DFT results

Formula  System  Functional  Remark  Result
V_Ga near the interface of SiO$_2$ with the (1$\bar{1}$00) face of GaN  4.3 Å into the GaN from interface 2, site bonded to 4 N  HISS  one site in one model; a metastable level in HSE06; the defect moves or rebonds away from this site; not converged with the cell's size; the same calculation in HSE06 missed its lab check  transition level above valence band of GaN (+3/+2) 1.57 eV; transition level above valence band of GaN (+2/+1) 1.32 eV
N vacancy with added H and F near the interface of Si3N4 on the polar faces of GaN  depth 1.4 Å in the GaN, Ga-polar (0001) face against Si$_3$N$_4$, interface 1  TASK  one site in one model; a metastable level in HSE06; the same calculation in HSE06 missed its lab check  transition level above valence band of GaN (+3/+2) 2.05 eV; transition level above valence band of GaN (+2/+1) 1.43 eV
Al$_2$O$_3$/GaN(0001) with N_O near the interface  2.7 Å into amorphous Al$_2$O$_3$ from interface 1 (Ga face, (0001), of GaN), site bonded to 3 Al  HISS  one site in one model; includes a wider rearrangement of the stack; not converged with the cell's size; the same calculation in HSE06 missed its lab check  transition level above valence band of GaN (+1/0) 0.48 eV
near-interface H_i at the GaN(0001)/Al$_2$SiO$_5$ interface  interface 2: amorphous Al$_2$SiO$_5$ on the (000$\bar{1}$) N-terminated face of GaN, site 2.3 Å into the Al$_2$SiO$_5$, bonded to 2 O at q = +1, to 1 Al at q = -1  HISS  one site in one model; the same calculation in HSE06 missed its lab check  transition level above valence band of GaN (+1/-1) 3.06 eV